First-principles data

| Formula | Symmetry | Theory | Result |
|---|---|---|---|
| orthorhombic Sc3Zn2Ga3 | Cmcm | r2SCAN | log moment slope with log volume 0.44; hydrostatic bulk modulus 89.6 GPa |
| trigonal Ba3Zn2NpO9 | P-3m1 | r2SCAN | plasma frequency 1.08 eV; rms Fermi velocity 2.21 ×10⁵ m/s; resistivity times mean free path 116 ×10⁻¹⁶ Ω m²; lowest plasma frequency 0.13 eV; highest plasma frequency 1.32 eV; resistivity times mean free path along best axis 78.2 ×10⁻¹⁶ Ω m² |
| monoclinic Zr2Ta3Ga4 | P21/c | r2SCAN | mean Bader charge (Zr) 1.42 e; mean Bader charge (Ta) 0.61 e; mean Bader charge (Ga) -1.17 e |
| MoF4 | Fmmm | r²SCAN+U+rVV10 | hole mass (along c) 6.1 m_e; hole mass (along b) 11 m_e |
| La3Mg2Bi6 | C2/m | r²SCAN+rVV10 | states at the Fermi level per eV per atom of its element (La 5d) 0.12; states at the Fermi level per eV per atom of its element (La 4f) 0.037; states at the Fermi level per eV per atom of its element (Bi 6s) 0.014; states at the Fermi level per eV per atom of its element (Bi 6p) 0.13 |
| Cm2O2(CO3) | Cmcm | r2SCAN | mean electron mass 1.50 electron masses |
| tetragonal Ca4Sb2S | I-42d | r²SCAN+rVV10 | volume 27.9 Å³ per atom |
| trigonal In2WO4 | P-3m1 | r²SCAN+U | field gradient Vzz (W) -0.58 ×10²¹ V/m²; field gradient's asymmetry (W) 0.00 |
| monoclinic Bi3ScCr2O12 | C2/c | r2SCAN | energy above hull 0.0 meV/atom; cohesive energy 4.83 eV/atom; density 6.49 g/cm³; formation energy with spin-orbit coupling -1.867 eV/atom |
| tetragonal Ca2CrPt4Ge3 | P-4m2 | r2SCAN | electrons per atom (filled shells, Cr 3d) 5.0; band centre from the Fermi level (filled shells, Cr 3d) -1.85 eV; electrons per atom (filled shells, Pt 5d) 9.1; band centre from the Fermi level (filled shells, Pt 5d) -3.96 eV; electrons per atom (filled shells, Ge 4s) 1.5; band centre from the Fermi level (filled shells, Ge 4s) -9.33 eV |
| monoclinic Na3Mn2PuSe6 | C2/m | r2SCAN | states at Fermi level with spin-orbit coupling 0.27 per eV per atom |
| Ta3Nb2Mo2 | R-3m | r2SCAN | unscreened plasma energy of free electrons 6.40 eV; least unscreened plasma energy over polarisations 6.16 eV; lowest plasmon 10.64 eV; plasmonic quality −ε1/ε2 at 633 nm 0.09; sunlight absorbed by an opaque piece 34 %; daylight through a 10 nm film 19 % |